DFT results

TiCr5 (#12) (-2.4% biaxial strain in (010), no Poisson relaxation) was studied in r2SCAN meta-GGA, where its density of states within about 0.2 eV of the Fermi level equals 0.589 states/eV per atom, its energy relative to the unstrained cell equals 24.33 meV/atom and its mean in-plane stress, positive in tension equals -14.20 GPa.

Zn5AuCu2 (#139) (constrained to the Pd5AuCu2 lattice) was studied in DFT (PBEsol), where its density of states within about 0.2 eV of the Fermi level equals 0.248 states/eV per atom.

ScRhPt2 (P4/mmm) (-2% uniaxial strain along [100]) was studied in HISS, where its density of states within about 0.2 eV of the Fermi level equals 0.525 states/eV per atom, its mean Fermi velocity equals 6.207 10⁵ m/s, its energy relative to the unstrained cell equals 4.400 meV/atom and its uniaxial stress, positive in tension equals -4.781 GPa.

VNb2CN2 (#139) was studied in HSE06 hybrid DFT, where its density of states within about 0.2 eV of the Fermi level equals 0.350 states/eV per atom.

Within optPBE-vdW, Mo2AlRh (#139) is found to have a density of states within about 0.2 eV of the Fermi level of 0.633 states/eV per atom and a mean Fermi velocity of 5.195 10⁵ m/s.

LaZnSi (I41md) was studied in r2SCAN+D3(BJ)-ATM+SOC, where its density of states within about 0.2 eV of the Fermi level equals 0.661 states/eV per atom.

Cr2InB (P63/mmc) (on the lattice of Cr2AlB) was studied in DFT (PBEsol), where its density of states within about 0.2 eV of the Fermi level equals 0.903 states/eV per atom, its spin polarisation near the Fermi level equals -0.51 % and its largest spin moment on one atom equals 0.097 μB.

Within PBEsol+U, Cu2CrO2 (#164) (remark: not the ground state) is found to have a density of states within about 0.2 eV of the Fermi level of 0.260 states/eV per atom, a spin polarisation near the Fermi level of 68.91 % and a largest spin moment on one atom of 2.832 μB.

TiPt2Se6 (#164) (under an applied pressure of 6 GPa) was studied in rev-vdW-DF2, where its density of states within about 0.2 eV of the Fermi level equals 0.286 states/eV per atom.

VNiSi (Imma) (on the lattice of NbNiSi) was studied in DFT-LDA, where its density of states within about 0.2 eV of the Fermi level equals 0.940 states/eV per atom.

Within DFT (PBEsol), NbAl (#227) (constrained to the WAl lattice) is found to have a density of states within about 0.2 eV of the Fermi level of 0.819 states/eV per atom and a mean Fermi velocity of 3.920 10⁵ m/s.

YZrLi2 (#225) was studied in HSE06 hybrid DFT, where its density of states within about 0.2 eV of the Fermi level equals 1.034 states/eV per atom, its mean Fermi velocity equals 3.010 10⁵ m/s, its shear modulus (Hill average) equals 26.66 GPa, its Young's modulus (Hill average) equals 66.45 GPa, its elastic constant C11 equals 68.44 GPa and its elastic constant C12 equals 31.24 GPa.

Within LAK, PtAl4 (#166) (constrained to the NiAl4 lattice) is found to have a density of states within about 0.2 eV of the Fermi level of 0.328 states/eV per atom.

MoGa (Cmcm) was studied in r2SCAN+rVV10, where its density of states within about 0.2 eV of the Fermi level equals 0.769 states/eV per atom and its mean Fermi velocity equals 3.739 10⁵ m/s.

La3Mg2Ga (P-3m1) was studied in DFT-LDA, where its density of states within about 0.2 eV of the Fermi level equals 0.929 states/eV per atom.

ZrS (P4/nmm) (+1% biaxial strain in the (001) plane) was studied in DFT-LDA, where its density of states within about 0.2 eV of the Fermi level equals 0.637 states/eV per atom, its energy relative to the unstrained cell equals 3.416 meV/atom and its mean in-plane stress, positive in tension equals 3.066 GPa.